| Compound | Space group | System | Method | Result |
|---|---|---|---|---|
| Ta5 Ti5 W2 | C2/m | neutral W on the Ta site (site 3 of 3), 36-atom cell | HSE06 | electronic DOS in a window of about ±0.4 eV centered on the Fermi energy 0.942 states/eV per atom |
| As2 Sc1 Y2 | P4/mbm | P-on-As substitution, 1 in 12 | r2SCAN | electronic DOS in a window of about ±0.4 eV centered on the Fermi energy 0.680 states/eV per atom |
| A15 Mo3Ge | Pm-3n | Co substituting for Mo, 1 in 24 | PBEsol | electronic DOS in a window of about ±0.4 eV centered on the Fermi energy 0.578 states/eV per atom; spin polarization near EF -0.72 %; largest atomic spin magnetic moment 0.584 μB |
| Si6 Ta5 Ti5 | Amm2 | - | r2SCAN | electronic DOS in a window of about ±0.4 eV centered on the Fermi energy 0.663 states/eV per atom |